Calculated properties

We ran r²SCAN on a neutral Ca vacancy in Ca3SnTe4 in Pm-3m (Ca-rich) and found that its defect formation energy is 3.8 eV.